Calculations on SrCa2As2 [P-3m1] with r2SCAN+rVV10 yield a bulk/shear modulus ratio of 1.74, a longitudinal speed of sound of 4.56 km/s, a shear wave velocity of 2.60 km/s, an average elastic wave velocity v_m of 2.89 km/s, a θ_Debye of 276 K and a minimal lattice thermal conductivity (k_min) of 0.56 W m-1 K-1.